DFT results

| Crystal | Symmetry | Method | Bulk modulus K [GPa] |
|---|---|---|---|
| CsRbAu2O2 | Immm | MACE-MPA-0 (machine-learned potential) | 25 |
| Cs2PbBr4 | C2/m | PET-OMAD-S (machine-learned potential) | 16 |
| Y4HfCN4 | I4/m | PET-OMat-S (machine-learned potential) | 163 |
| KSnFBr2 | P2_1/m | rVV10 | 19 |